Computed values

At the PBE0-D3(BJ) level, gaseous Cr(nacnac)3 (nacnac: N,N'-dimethyl-2,4-pentanediiminato) shows a shortest Cr-N bond length (center to ligand) of 2.066 Å, an upper end of the range of central Cr to ligand N distances of 2.120 Å, a central Cr atomic charge from intrinsic atomic orbitals of 1.36 e and a QTAIM charge on the central Cr of 1.78 e.